Calculated properties

| formula | symmetry | case | theory | remark | result |
|---|---|---|---|---|---|
| hexagonal Ru | P6<sub>3</sub>/mmc | interstitial O paired with Ta substituting for Ru, 96-atom host supercell | PBEsol on rescaled r²SCAN geometries | not checked against measurements | E<sub>bind</sub> for the most energetically favourable geometry found (positive if bound) 0.572 eV |
| orthorhombic Ni1 Si1 | Pnma | arsenic–nitrogen pair, where arsenic replaces silicon and nitrogen is displaced from the center of a vacant nickel site,, MnP prototype, 96-site cell, d<sub>pair</sub> = 4.15 Å, d<sub>sites</sub> = 3.48 Å, no host atom neighboring both defects, N adjacent to 3 Si + 1 Ni | r²SCAN | not checked against measurements; may include binding to the vacancy beside N; the interaction reaches far, so further shells and periodic images may matter | E<sub>bind</sub> (> 0 attractive, < 0 repulsive) -0.091 eV |
| cubic Mo | Im-3m | interstitial N paired with W substituting for Mo, cell with 108 lattice sites, defect–defect distance 4.85 Å, 1 bridging host atom, N 6-fold coordinated to Mo | RPBE on rescaled r²SCAN geometries | not checked against measurements | E<sub>bind</sub> (> 0 attractive, < 0 repulsive) 0.013 eV |
| cubic Al | Fm-3m | interstitial H paired with Ru substituting for Al, cell with 108 lattice sites, defect–defect distance 4.41 Å, 1 bridging host atom, H 4-fold coordinated to Al | PBEsol on rescaled r²SCAN geometries | not checked against measurements | E<sub>bind</sub> (> 0 attractive, < 0 repulsive) -0.001 eV |
| cubic Cu | Fm-3m | Ni_Cu–F_Cu defect pair, 108-site supercell, r = 3.99 Å, lattice-site spacing 3.57 Å, no neighbours of the host in common | r²SCAN | this method missed its lab check on indium's pairs in Cu and Ag | E<sub>bind</sub> (> 0 attractive, < 0 repulsive) 0.003 eV |